Calculated properties

A defect pair of tungsten at the hafnium position and an oxygen vacancy in monoclinic hafnium(IV) oxide (charge +1, spin 1/2, on the O site with 4 Hf at a mean 2.20 Å, about C1 symmetry, nucleus: Hf with 7 O at 2.03 to 2.25 Å, 3.34 Å from the atom with the most spin) was studied in DD-PBE0 on HSE06 geometries, where its Voronoi spin population of the atom equals 0.001 electrons.
A defect pair of hafnium at the silicon position and magnesium at the silicon position in β-trisilicon tetranitride (charge -1, spin 1/2, about Cs symmetry, nucleus: Si with 4 N at 1.73 to 1.75 Å, 3.23 Å from the atom with the most spin, mean of 2 alike) was studied in hybrid DFT (HSE06), where its Voronoi spin population of the atom equals -0.001 electrons and its p-projected spin magnetization within the atom's PAW sphere equals -0.001 electrons.
A defect pair of zirconium at the silicon position and zirconium at the silicon position in α-quartz silicon(IV) oxide in P3221 (charge -1, spin 1/2, about C1 symmetry, nucleus: Zr with 4 O at 1.93 to 1.97 Å, part of the defect, 3.06 Å from the atom with the most spin) was studied in r²SCAN on HSE06 geometries (remark: a lower, rearranged state exists), where its Voronoi spin population of the atom equals 0.259 electrons.
Vanadium at an interstitial site in zincblende Si0.5Ge0.5 (an ordered alloy, charge +1, spin 2, about Td symmetry, nucleus: Ge with 4 Si at 2.40 Å, 6.21 Å from the atom with the most spin, mean of 24 alike) was studied in DD-PBE0 on HSE06 geometries (remark: the ground state is unsure; a mean over unlike nuclei or directions), where its Voronoi spin population of the atom equals 0.005 electrons.
A defect pair of tungsten at the hafnium position and yttrium at the hafnium position in ordered Hf0.5Zr0.5O2 in Pc (polar orthorhombic phase, Hf and Zr in alternate (001) planes, charge -1, spin 1, about C1 symmetry, nucleus: Y with 7 O at 2.16 to 2.35 Å, part of the defect, 3.51 Å from the atom with the most spin) was studied in r²SCAN on HSE06 geometries, where its Voronoi spin population of the atom equals 0.002 electrons.
Within hybrid DFT (HSE06), a defect pair of fluorine at the oxygen position and nitrogen at the oxygen position in zircon (ZrSiO4) (charge -1, spin 1/2, about Cs symmetry, nucleus: Si with 4 O at 1.61 to 1.63 Å, 3.67 Å from the atom with the most spin, mean of 2 alike) (remark: this charge is never the stable one) is found to have a Voronoi spin population of the atom of 0.005 electrons, a p-projected spin magnetization within the atom's PAW sphere of 0.002 electrons and a d-orbital spin population in the atom's PAW sphere of 0.002 electrons.
Within PBEsol on HSE06 geometries, P on C's site next to P on Si's site in 4H-SiC in P63mc (4H polytype, charge +1, spin 1/2, on the hexagonal site of C and the quasi-cubic site of Si, about Cs symmetry, nucleus: Si with 4 C at 1.88 to 1.89 Å, 2.77 Å from the atom with the most spin, mean of 2 alike) (remark: this charge is never the stable one) is found to have a Voronoi spin population of the atom of 0.040 electrons.
Within hybrid DFT (HSE06), Al on Ti's site next to F on O's site in tetragonal SrTiO3 in I4/mcm (charge +1, spin 1/2, on the O site with 4 Sr and 2 Ti at a mean 2.49 Å, about C1 symmetry, nucleus: Sr with 11 O at 2.68 to 2.82 Å and 1 F at 2.94 Å, 2.72 Å from the atom with the most spin) (remark: some of the distortion may be the host's own) is found to have a Voronoi spin population of the atom of -0.005 electrons, a l = 0 projected spin population in the atom's PAW sphere of -0.003 electrons and a d-orbital spin population in the atom's PAW sphere of -0.003 electrons.
Within r²SCAN on HSE06 geometries, a defect pair of germanium at the yttrium position and germanium at the yttrium position in cubic yttrium sesquioxide in Ia-3 (charge -1, spin 1/2, on the Y site with 6 O at a mean 2.28 Å and the Y site with 6 O at a mean 2.28 Å, about C1 symmetry, nucleus: Y with 6 O at 2.22 to 2.32 Å, 3.83 Å from the atom with the most spin) (remark: this charge is never the stable one) is found to have a Voronoi spin population of the atom of 0.007 electrons.
Tin at the lanthanum position in A-type lanthanum sesquioxide (charge -2, spin 1/2, about C1 symmetry, nucleus: La with 7 O at 2.32 to 2.81 Å, 4.03 Å from the atom with the most spin, mean of 2 alike) was studied in DD-PBE0 on HSE06 geometries (remark: this charge is never the stable one), where its Voronoi spin population of the atom equals 0.005 electrons.
Au on Si's site next to Bi on Si's site in diamond cubic Si in Fd-3m (charge -1, spin 1/2, about C1 symmetry, nucleus: Au with 3 Si at 2.35 to 2.38 Å and 1 Bi at 2.78 Å, part of the defect, 2.38 Å from the atom with the most spin) was studied in r²SCAN on HSE06 geometries, where its Voronoi spin population of the atom equals 0.171 electrons.
A defect pair of yttrium at the hafnium position and hydrogen at an interstitial site in hafnon (hafnium(IV) silicate) (charge +1, spin 1/2, about C1 symmetry, nucleus: Y with 8 O at 2.14 to 2.63 Å and 1 H at 2.62 Å, part of the defect, 2.63 Å from the atom with the most spin) was studied in hybrid DFT (HSE06), where its Voronoi spin population of the atom equals 0.001 electrons, its l = 0 projected spin population in the atom's PAW sphere equals -0.001 electrons, its p-projected spin magnetization within the atom's PAW sphere equals 0.001 electrons and its f-projected spin magnetization within the atom's PAW sphere equals 0.001 electrons.